First-principles data

[PBEsol] NbWMo2 (Fm-3m): lowest optical phonon frequency at Γ (imaginary shown as negative) = 188.4 cm⁻¹